Calculated properties

DFT-LDA gives a (110) slab of Al2 Cu1 Ru1 (space group #123) (6.4-Å-thick slab) a density of states within about 0.2 eV of the Fermi level of 0.435 states/eV per atom.
DFT (PBE) predicts that a (010) slab of C4 Hf2 Ti1 W1 (space group #12) (6.4-Å-thick slab) has a density of states within about 0.2 eV of the Fermi level of 0.411 states/eV per atom.
DFT-LDA gives Co1 Ir1 Ru1 (space group #156) a density of states within about 0.2 eV of the Fermi level of 1.213 states/eV per atom, a mean Fermi velocity of 4.134 10⁵ m/s, a spin polarisation near the Fermi level of -5.39 % and a largest spin moment on one atom of 1.244 μB.
DFT-LDA gives a (110) slab of Al1 Pt1 (space group #123) (9.0-Å-thick slab) a density of states within about 0.2 eV of the Fermi level of 0.321 states/eV per atom.
DFT (PBE) gives a film with its surfaces parallel to the (100) planes of Mo3 Ti2 (around 13 Å thick, {211} surface in the parent cubic setting) a density of states within about 0.2 eV of the Fermi level of 1.171 states/eV per atom.
optB88-vdW predicts that a (110) slab of Mo1 N1 Ti1 (space group #109) (4.4-Å-thick slab) has a density of states within about 0.2 eV of the Fermi level of 0.975 states/eV per atom.
PBE+D3(BJ) gives a two-dimensional structure of vanadium disulfide (VS$_2$) (space group #194) (2-layer-thick film) a density of states within about 0.2 eV of the Fermi level of 0.387 states/eV per atom, a spin polarisation near the Fermi level of -20.50 % and a largest spin moment on one atom of 0.801 μB.
DFT (PBEsol) gives Al1 Ni1 Ru1 Ti1 (space group #99) a density of states within about 0.2 eV of the Fermi level of 0.370 states/eV per atom and a mean Fermi velocity of 3.709 10⁵ m/s.
WC predicts that a film with its surfaces parallel to the (001) planes of V1 W2 (around 13 Å thick, {110} surface in the parent cubic setting) has a density of states within about 0.2 eV of the Fermi level of 0.695 states/eV per atom.
DFT (PBE) predicts that the (11-20) surface of hcp Hf (space group P63/mmc) (8.0 Å film) (remark: doubtful) has a density of states within about 0.2 eV of the Fermi level of 0.793 states/eV per atom.
revPBE+D3(BJ) predicts that a (11$\bar{2}$0) slab of copper indium oxide (CuInO$_2$) (space group #156) (8.6-Å-thick slab) has a density of states within about 0.2 eV of the Fermi level of 0.579 states/eV per atom.
rSCAN gives Ge4 Ti1 V1 (space group #22) a density of states within about 0.2 eV of the Fermi level of 0.436 states/eV per atom.
DFT (PBE) gives a (10$\bar{1}$0) slab of Hf1 N3 Ti2 (space group #164) (8.0-Å-thick slab) a density of states within about 0.2 eV of the Fermi level of 0.514 states/eV per atom.
r2SCAN+D3(BJ) gives a (110) slab of N2 Sr1 Zn2 (space group #10) (7.6-Å-thick slab) a density of states within about 0.2 eV of the Fermi level of 0.126 states/eV per atom.
DFT-LDA predicts that the (010) surface of NiSb2 (space group Pnnm) (15.9 Å film) has a density of states within about 0.2 eV of the Fermi level of 0.482 states/eV per atom.
DFT (PBE) predicts that Mo1 Nb1 (space group #10) has a density of states within about 0.2 eV of the Fermi level of 0.607 states/eV per atom.
DFT (PBE) predicts that a (010) slab of ordered W$_{0.75}$Mo$_{0.25}$ (space group #71) (4.5-Å-thick slab) has a density of states within about 0.2 eV of the Fermi level of 1.007 states/eV per atom.
AM05 gives a (110) slab of Si4 Ta1 Ti1 (space group #22) (4.1-Å-thick slab) (remark: doubtful) a density of states within about 0.2 eV of the Fermi level of 0.704 states/eV per atom.
DFT (r2SCAN) predicts that HfZrS2Te2 (space group Pm) (remark: doubtful: the k-mesh, or the interpolation on it, may be too coarse) has a density of states within about 0.2 eV of the Fermi level of 0.155 states/eV per atom.
DFT (PBE) gives a (101) slab of dinickel boride (Ni$_2$B) (space group #140) (8.1-Å-thick slab) a density of states within about 0.2 eV of the Fermi level of 0.628 states/eV per atom.
DFT (PBEsol) gives a (11$\bar{2}$0) slab of Ge1 Hg2 Li4 Mg1 (space group #160) (9.1-Å-thick slab) a density of states within about 0.2 eV of the Fermi level of 0.266 states/eV per atom.
DFT-LDA predicts that fluorite-type cobalt disilicide (space group #225) has a density of states within about 0.2 eV of the Fermi level of 0.342 states/eV per atom and a mean Fermi velocity of 7.516 10⁵ m/s.
DFT-LDA predicts that Hf1 N2 V1 (space group #187) has a density of states within about 0.2 eV of the Fermi level of 0.594 states/eV per atom and a mean Fermi velocity of 3.923 10⁵ m/s.
PBE+D3(BJ) predicts that ordered NiS$_{0.5}$Te$_{0.5}$ (space group #160) has a density of states within about 0.2 eV of the Fermi level of 0.588 states/eV per atom and a mean Fermi velocity of 5.087 10⁵ m/s.